W transport along the (11-23)/[1-100] symmetric tilt grain boundary in hexagonal close-packed Ru / r2SCAN meta-GGA (remark: this method missed its lab check) / segregation energy from its most stable site in bulk Ru (negative if bound): -0.30 eV